First-principles data

VS2 (I-4m2); DFT-r2SCAN; nearest neighbours (V–S) 2.24 Å
LiRu2(P2O7)2 (P-1); DFT-r2SCAN; nearest neighbours (P–O) 1.50 Å; nearest neighbours (Ru–O) 1.95 Å; nearest neighbours (Li–O) 2.08 Å
C2H3O7PU (P21/c); r²SCAN+rVV10; nearest neighbours (H–O) 1.01 Å; nearest neighbours (H–C) 1.09 Å; nearest neighbours (C–O) 1.23 Å; nearest neighbours (P–O) 1.51 Å; nearest neighbours (U–O) 1.77 Å
TiNi2Ir (P4/mmm); DFT-r2SCAN; nearest neighbours (Ni–Ni) 2.57 Å; nearest neighbours (Ti–Ir) 2.57 Å
Sc2InSi2 (P4/mbm); DFT-r2SCAN; nearest neighbours (Si–Si) 2.32 Å; nearest neighbours (In–Si) 2.75 Å; nearest neighbours (Sc–Si) 2.79 Å
Lu2MgGe2 (P4/mbm); DFT-r2SCAN; nearest neighbours (Ge–Ge) 2.51 Å; nearest neighbours (Mg–Ge) 2.81 Å; nearest neighbours (Lu–Ge) 2.87 Å
Zr8C3N4 (C2/m); DFT-r2SCAN; nearest neighbours (Zr–N) 2.26 Å; nearest neighbours (Zr–C) 2.31 Å
ordered BaPt2Sb1.5As0.5 (P-4m2); DFT-r2SCAN; nearest neighbours (Pt–As) 2.65 Å; nearest neighbours (Pt–Sb) 2.65 Å; nearest neighbours (Ba–Sb) 3.51 Å
LaNi2GeSb (P4/nmm); DFT-r2SCAN; nearest neighbours (Ni–Ge) 2.41 Å; nearest neighbours (Ni–Sb) 2.54 Å; nearest neighbours (La–Ge) 3.21 Å
TlBi3O4I2 (Amm2); DFT-r2SCAN; nearest neighbours (Bi–O) 2.21 Å; nearest neighbours (Tl–O) 2.73 Å; nearest neighbours (Bi–I) 3.50 Å; nearest neighbours (Tl–I) 3.57 Å
K4AuOBr (Cmcm); r²SCAN+rVV10; nearest neighbours (K–O) 2.55 Å; nearest neighbours (K–Br) 3.29 Å; nearest neighbours (K–Au) 3.31 Å
Zr4AuSnC2 (P-6m2); DFT-r2SCAN; nearest neighbours (Zr–C) 2.31 Å; nearest neighbours (Zr–Au) 2.96 Å; nearest neighbours (Zr–Sn) 3.11 Å